Simulation summary

compound, system, theory, remark, stable charge state at the a-In2O3 VBM [e], q at E_F = E_CBM of amorphous In2O3 [e]
V_O–S complex near the a-HfO2/a-In2O3 interface, "within non-crystalline HfO2, 1.0 Å from interface no. 1", HISS, one site in one model; shallow levels aren't counted, 4, 0.00